OH/H-terminated AlN(101̄0) (one OH on each surface Al, one H on each surface N), band of the O-H stretch of weakly hydrogen-bonded OH bonded to Al (3 modes per cell) at the reacting site before the step O-H* + SiMe3(NMe2) → O-SiMe3* + HNMe2, 0.9 nm² cell | rev-vdW-DF2 | intensity-weighted harmonic frequency ΣI_iω_i/ΣI_i: 3617 cm-1
gas-phase conversion of Si(OCH₃)₄ to Si(OCH₂CH₃)(OCH₃)₃ via protonolysis by CH₃CH₂OH with release of CH₃OH | transition-state theory with Eckart tunneling on PBE0-D3(BJ)//ωB97X-D3(BJ) (remark: the same calculation in ωB97M-V missed its lab check on rates) | log10 of the high-pressure-limit rate constant (cm³ molecule⁻¹ s⁻¹) at 100 °C: -27.5 | log10 of the high-pressure-limit rate constant (cm³ molecule⁻¹ s⁻¹) at 200 °C: -25.0 | log10 of the high-pressure-limit rate constant (cm³ molecule⁻¹ s⁻¹) at 300 °C: -23.3 | log10 of the high-pressure-limit rate constant (cm³ molecule⁻¹ s⁻¹) at 400 °C: -22.1
elemental silicon (space group Fd3̄m, #227), Pt_i at the 30° Shockley partial, Burgers vector 1/6⟨112⟩, line along ⟨110⟩, glide plane (111), core structure: glide set, with its core atoms paired along the line, one defect per 15.4 Å of line | dielectric-dependent r2SCAN hybrid on r2SCAN geometries (remark: the same calculation in r2SCAN missed its lab check) | dislocation binding energy of the defect with charge 0, positive if attractive: 1.25 eV
Ni/Si-terminated NiSi(111) precovered with 1.9 (EtCp) per nm², with SiH₃CH₃ adsorbed, 1.54 nm² cell | RPBE//rev-vdW-DF2 (remark: the same calculation in rev-vdW-DF2 missed its lab check on clean surfaces) | adsorption energy ΔE_ads (exothermic negative): 0.42 eV
NH₃-mediated Ge–Si bond hydrolysis in GeH(SiH₃)₂–SiH₃ (SiGe cluster model) in water, 3 further explicit waters, etchant at 1 mol/L, direct path with no adduct | ωB97M-V/SMD//B3LYP-D4 (remark: this method missed its lab check) | ΔG of the reactant complex vs. separated reactants (25 °C): 25.9 kJ/mol | ΔG(separated reactants → TS1) at 25 °C for Ge–Si cleavage with Ge–O formation and H transfer: 178.2 kJ/mol | G_rel of the intermediate after bond scission and attachment of a new group to the center (25 °C, reference: separated reactants): 152.8 kJ/mol | Gibbs free energy of the second transition state (H transfer) relative to the separated reactants at 25 °C: 164.1 kJ/mol | product-complex free energy at 25 °C, referenced to the free reactants: 39.4 kJ/mol
(Sc, Nb) co-doped BaTiO₃ perovskite (1 Sc and 1 Nb on Ti sites per 8 f.u.), lowest arrangement found, stress-free, space group Cm, pseudocubic axes a ≤ b ≤ c | PBEsol on r2SCAN+rVV10 geometries (remark: not checked against measurements) | a-axis Born effective charge averaged over the Nb atoms: 7.92 e | average Born effective charge of Nb along the b axis: 7.92 e | mean Z*_cc(Nb): 7.02 e | a-axis Born effective charge averaged over the Sc atoms: 5.21 e | average Born effective charge of Sc along the b axis: 5.21 e | mean Z*_cc(Sc): 5.07 e
rutile GeO2 (space group P42/mnm), interstitial Co | r2SCAN with HSE06 band edges (remark: a lower state may be missing; an unsure finite-size correction) | ZPL (e⁻ capture at q = +3): 2.03 eV | Franck–Condon relaxation energy on electron trapping by the +3 charge state: 1.17 eV | avg. phonon energy (e⁻ capture at q = +3): 72 meV | Huang–Rhys factor S (lower bound, electron capture, q = +3): 16.3 | classical energy barrier to non-radiative electron capture by the defect in charge state +3: 0.16 eV | free-to-bound emission linewidth at 300 K (electron capture in charge state +3): 0.73 eV
decomposition of surface-bound C₂H₂ to 2 surface-bound CH fragments on the Ir(100) facet | harmonic transition-state theory on optB88-vdW//rev-vdW-DF2 (remark: the same calculation in rev-vdW-DF2 missed its lab check on barriers) | log10 k_f(200 °C) in s⁻¹: 0.4 | log10 k_f(300 °C) in s⁻¹: 2.7 | log10 k_f(400 °C) in s⁻¹: 4.3 | log10(k_rev/s⁻¹) at 300 °C, per site at unit coverages: -1.1 | log10 of the reactive sticking probability at 300 °C: 0.0
post-reaction complex of the ligand exchange Ti(CH₃)Cl₃ + AlI₃ → Ti(CH₃)Cl₂I + AlClI₂ in the gas phase, singlet | ωB97X-D3(BJ) | entropy difference ΔS vs. free reactants (298 K, 1 bar): -172.5 J/(mol K) | internuclear distance R(Cl–Al) of the additional bond between the two reactant fragments: 2.23 Å | Cl–Al Mayer BO (additional inter-reactant bond): 0.73 | Hirshfeld charge of the first reactant fragment: 0.05 e
Si₂N₂O in the amorphous state, reaction Si-O + H2S → Si-SH + H-O of one molecule with one Si-O bond, at one 1.64 Å bond picked as typical, with the attacked Si bonded to 1 O and 3 N, and the leaving O to 2 Si at an angle of 114° to the bond | PBE0-D3(BJ) on r2SCAN+rVV10 geometries (remark: a learned potential made the glass; the attacked bond doesn't fully break) | computed cell bandgap at the Γ point after the reaction: 5.04 eV
gaseous PdCl2(cod)⁺, doublet, cation of: dichloro(1,5-cyclooctadiene)palladium | ωB97X-D3(BJ) | ZPE: 5.120 eV
elementary step *C₂H₆ → *C₂H₅ + *H on tetragonal-phase MoSi₂(110) with mixed Mo/Si termination | RPBE//rev-vdW-DF2 (remark: the reactant is unbound in this method, so this means little) | activation energy (E_a) relative to the adsorbed reactant state: 1.13 eV
bare Mo(110), band of the rock of CH3 bonded to Al and Mo (the higher in wavenumber of 2 such; one mode per cell) at the reacting site after the step AlMe3 → AlMe2* + Me*, 1.1 nm² cell | r2SCAN+rVV10 (remark: such values missed their lab check in r2SCAN+rVV10; the product may have lower forms) | harmonic frequency: 638 cm-1 | harmonic band position after H → D exchange: 486 cm-1
reaction Al(CH3)3* → Al(CH3)2* + CH3* on Al-terminated RuAl(100) precovered with 1.2 (EtCp) per nm², 1.61 nm² cell | rev-vdW-DF2 (remark: this method missed its lab check on clean surfaces' barriers; the barrier may be too high, as the path starts above the reactants' lowest state; the saddle has no imaginary mode on a rigid slab; the layer rearranges into a higher form than its reference, and a lower one may exist; the search may have missed a lower arrangement of the layer) | activation energy (E_a) relative to the adsorbed reactant state: 0.50 eV | E_TS relative to the gas-phase reactant: -0.94 eV
clean Re(0001), ordered monolayer of the phosphonic acid C6H7O3P (R-PO(OH)2 → RPO3H* + ½ H2, R = phenyl), 4.36 molecules per nm², 2 per cell | optB88-vdW on rev-vdW-DF2 geometries (remark: this kind of calculation missed its lab check; such changes were mostly too negative; noisy by about 0.05 eV) | ΔΦ: -2.65 eV
ferroelectric orthorhombic (Pca2_1) Hf₀.₅Zr₀.₅O₂(111) sandwiched between short-circuited Pt(111) electrodes, 10 cation planes thick, ordered alloy, fcc Pt strained to fit the film, abrupt single-domain model, polarization counted from cubic fluorite, at the interface that the polarization points away from | r2SCAN+rVV10 (remark: not checked against measurements; an electrode reconstructed) | interface distance d from the film's terminal cations to the electrode's first atomic layer: 3.01 Å | buckling of the interfacial electrode plane: 0.18 Å | areal Bader charge density of the nearer half of the electrode: 0.43 e/nm² | average net Bader charge of the outermost O in the film: -1.21 e | max. height of film O above the film's terminating cation layer: 1.09 Å
m-HfO₂(010) with TiN(001) top and bottom electrodes and 7.5 additional O atoms per nm², N atom (bonded to 5 Ti at 2.01 to 2.20 Å; 2.9 Å from the defect's centre; 2.5 Å into the electrode from the electrode's outer plane) at interstitial O (2.4 Å into the electrode from the electrode's outer plane) in a stack | r2SCAN ΔSCF (remark: atoms' shifts narrowly missed their lab check; one small model of the interface; includes a wider rearrangement of the stack) | Fermi-level-referenced N 1s binding energy (calibrated with one measured line): 396.36 eV | shift in the nitrogen 1s binding energy from its average in the interior of the electrode in the structure without the defect: -0.70 eV
Ru2Al3 (space group I4/mmm), Li on Al's site, the lowest of the inequivalent sites | optB86b-vdW on r2SCAN geometries (remark: not checked against measurements) | Li impurity formation energy, referenced to bulk Li and bulk Al: 1.41 eV
carbon at an interstitial site near the interface of nitrided SiO₂ with the polar basal faces of 4H-SiC, 0.6 Å into the amorphous SiO2 from interface 2, the C face, (000-1), of 4H-SiC against nitrided SiO2, bonded to 1 C + 3 Si at charge +2, bonded to 1 C + 2 Si at charge -4 | TASK (remark: one site in one model; includes a wider rearrangement of the stack; its rebonding leaves an atom further out short of a bond; the defect moves or rebonds away from this site; not converged with the cell's size; the same calculation in HSE06 missed its lab check) | effective correlation energy U_eff at charge state -2: 0.07 eV | effective correlation energy U_eff at charge state -3: 0.79 eV
one F atom replacing one O atom in amorphous In-Ga-Zn oxide (In:Ga:Zn atomic ratio 1:2:1), at an O site originally bonded to Ga at 1.82 Å, Ga at 1.90 Å, In at 2.20 Å | HISS (remark: a learned potential made the glass; not checked against measurements; one site in one model) | Fermi level, counted upwards from the conduction band minimum, at which the ion takes two electrons and parts into a neutral O vacancy and a distant ion (charge +1): 0.11 eV
short-circuited RuO₂(100)/Hf₀.₅Zr₀.₅O₂(001)/RuO₂(100) capacitor with a polar Pca2_1 film and O-terminated electrodes, 8 cation planes thick, ordered alloy, rutile RuO2 strained to fit the film, abrupt single-domain model, polarization counted from cubic fluorite, with 1/2 O removed and 1/2 N added for each outermost cation at its top interface | RPBE on r2SCAN+rVV10 geometries (remark: not checked against measurements; an electrode reconstructed; an energy is sensitive to spin) | E_up − E_down per unit area: 0.30 J m-2
a-InZnO (In:Zn = 1:3), Zn atom (bonded to 4 O; 3.54 Å from the defect) at an O vacancy holding one H (charge -1; as H on metal; the missing O was bonded to 1 In and 3 Zn; nearest metals Zn at 1.3 Å, In at 2.0 Å, Zn at 2.1 Å, Zn at 2.3 Å and Zn at 3.1 Å) | LAK on r2SCAN geometries (remark: such values missed their lab check; a learned potential made the glass; it may ionize in a larger cell; metals trap two of the electrons, and in HSE06 such forms are almost never as stable as charge +1) | electric quadrupole interaction constant C_Q(⁶⁷Zn): 17.6 MHz
slab of GaN with SiO₂-covered polar faces, Si atom (bonded to 2 O at 1.64 to 1.67 Å, 1 N at 1.79 Å and 1 Ga at 2.48 Å; 1.4 Å from the defect's centre; 1.1 Å into the amorphous SiO2 from the interface at the N face (000-1) of GaN) at an O vacancy (charge 0; 1.7 Å into the amorphous SiO2 from the interface at the N face (000-1) of GaN) in a stack | PBEsol ΔSCF on HSE06 geometries (remark: atoms' shifts narrowly missed their lab check; one small model of the interface; the frozen core made Si's shifts 12% too large in test molecules) | Si 2p core-level shift (CLS) referenced to the same atom in the defect-free cell: -0.18 eV | initial-state Si 2p binding energy shift relative to the same atom in the defect-free structure: 0.38 eV | final-state component of the Si 2p CLS vs. the same atom in the defect-free cell: -0.56 eV
Ti/Pd(111) (single adatom, B step, triangular microfacet) | RPBE (remark: the adatom is metastable, as it's lower once it enters or rearranges the surface; the slab's magnetism may be an artefact) | step attachment energy at the ascending step edge, relative to the terrace (negative if bound to the step): -0.926 eV
Zr monomer at a close-packed step on Ag(100) | transition-state theory on RPBE with r2SCAN+rVV10's prefactor (remark: the same calculation in r2SCAN+rVV10 missed its lab check on barriers; the adatom is metastable, as it's lower once it enters or rearranges the surface; functionals disagree on its spin; the prefactor is assumed, and may be tenfold off; only a scale, as the barrier is under 3 kT) | per-path rate constant for interlayer exchange down the step at 250 °C: 3.3e+11 s⁻¹ | per-path rate constant for interlayer exchange down the step at 400 °C: 5.4e+11 s⁻¹
thermal ALD of platinum on a Pt(111) surface from Pt(CH₃)₂(cod) (cod = 1,5-cyclooctadiene) followed by O₂ and then NH₃, doses: 10 Pa for 2 s then 100 Pa for 10 s then 100 Pa for 10 s, with 5 s purges, cod: 1,5-cyclooctadiene | a mean-field microkinetic model on optB88-vdW//rev-vdW-DF2 (worse than guessing on published processes) (remark: this model missed its lab check; the precursor already loosens a ligand as it lands; the model has no sink for the precursor's carbon, so any that stays limits growth) | minimum temperature of the ALD window, scanned from 50 to 400 °C: 250 °C
germanium, S-Al pair (S_Ge–Al_Ge), at the measured lattice, charge 0, spin 1/2, about C3v symmetry, nucleus: Ge with 4 Ge at 2.45 to 2.46 Å, 9.78 Å from the atom with the most spin, mean of 3 alike | DD-PBE0 on HSE06 geometries (remark: the cell is far too small for this state; sensitive to the k-mesh) | net unpaired spin inside the atomic Voronoi polyhedron: 0.004 electrons
gaseous SiHCl2Br, name: bromodichlorosilane | G0W0@ωB97X-D3(BJ)//ωB97X-D3(BJ) (remark: not checked against measurements) | ionization energy of occupied level 8, counted from the highest, degenerate levels grouped: 24.6 eV | ionization energy of occupied level 9, counted from the highest, degenerate levels grouped: 25.6 eV | ionization energy of occupied level 10, counted from the highest, degenerate levels grouped: 26.5 eV
reaction Ru(CH2CHCHCH2)(PhEt)* → Ru(PhEt)* + CH2CHCHCH2* on Ru(0001) precovered with 10.1 H per nm², 1.59 nm² cell, PhEt: ethylbenzene | harmonic transition-state theory on optB88-vdW//rev-vdW-DF2 (remark: the same calculation in rev-vdW-DF2 missed its lab check on clean surfaces' barriers; an adsorbate's ring lies on the surface, and has nearly left its metal; the barrier may be far too high, as the path may not begin at the reactant's lowest pose; the search may have missed a lower arrangement of the layer; the saddle is mainly another motion than the bond's breaking; may be too fast, as any rise to the separated fragments isn't counted) | log10 k_f(200 °C) in s⁻¹: -1.9 | log10 k_f(300 °C) in s⁻¹: 1.0 | log10 k_f(400 °C) in s⁻¹: 3.0
gaseous TaF(OH), name: fluoro(hydroxo)tantalum | binary-encounter-Bethe (BEB) theory on G0W0 levels//ωB97X-D3(BJ) (remark: not checked against measurements; a ground state's spin is unsure) | σ_ion (total, electron impact, 8 eV): 0.133 Å² | σ_ion (total, electron impact, 10 eV): 0.829 Å² | σ_ion (total, electron impact, 12 eV): 1.51 Å² | σ_ion (total, electron impact, 15 eV): 2.58 Å² | σ_ion (total, electron impact, 20 eV): 4.43 Å² | σ_ion (total, electron impact, 30 eV): 6.75 Å²
orthorhombic Sb2Se3 (space group Pnma), Rh on Sb's site, on the 4c site with 5 Se neighbours at a mean 2.84 Å | HSE06 (remark: this charge state isn't settled) | Rh–Se nearest-neighbour bond length for charge -4: 2.42 Å | off-center distance of the Rh dopant, charge state -4: 1.88 Å
added La atom in a-TiB₂, relaxed from the largest voids, mean over sites | r2SCAN (remark: a learned potential made the glass) | q_Bader(La) at the energy minimum: 1.21 e | La Bader volume at the local minimum: 17.9 Å3 | on-site magnetic moment of lanthanum in its relaxed configuration: 0 μ_B | equilibrium distance between La and the closest atom: 2.49 Å